First-principles data

With HSE06 ΔSCF on r²SCAN+rVV10 geometries, we obtain for a surface Hf atom (bonded to 6 O, and to Cl of the adsorbate; 1.8 Å below the adsorbate-free surface's top heavy atom; one of 2 alike) beside intact adsorbed SiMeCl3 on hydroxylated monoclinic HfO2(-111), with 2.3 terminal OH and 2.3 bridging OH per nm² (coverage 0.76 per nm²) (remark: its lab check passed, but had no case like this; at best metastable, as a reacted form is lower; less sure for a transition metal in a compound) a core-level Hf 4f7/2 binding-energy shift (relative to the substrate's own line) of 0.07 eV.